Calculated properties

Q: What does SevenNet-0 (machine-learned potential) give for Lu2AsTe (space group R3m)?
A: The G_VRH is 31.25 GPa, the VRH Young's modulus is 81.49 GPa, the elastic stiffness constant C11 is 107.4 GPa, the elastic stiffness constant C12 is 44.93 GPa, the elastic stiffness constant C13 is 49.74 GPa and the elastic stiffness constant C33 is 120.5 GPa.

Q: What does r²SCAN+D3(BJ)-ATM give for BiSbAlS4Br (space group Cm) (-2.4% biaxial strain in the (001) plane)?
A: The calculated E_g is 1.8 eV.

Task: estimate the PET-MAD-S 1.6 (machine-learned potential) result for Hg₄S₃Se (space group I4/mmm) (at the lattice parameters of Cd₄S₃Se) (remark: without LO-TO splitting).
Answer: ω_max(Γ) 264 cm-1

Q: What does DFT-PBEsol give for AgSnSb (space group F4̄3m)?
A: The average volume per atom is 25 A^3/atom.

Task: estimate the DFT-PBEsol result for V₃Cr₇W₂ (space group Immm).
Answer: average volume per atom 12 A^3/atom

Q: What does HSE12s give for HgZn₄SSe₄ (space group R3m)?
A: The average volume per atom is 24 A^3/atom.

Task: estimate the r²SCAN+rVV10 result for GeClBr (space group C2/m).
Answer: calculated E_g 2.7 eV

Q: What does GAM give for LiSrP (space group P4/nmm) (remark: doubtful)?
A: The harmonic average of the effective mass of holes over crystal directions is 0.371 mₑ.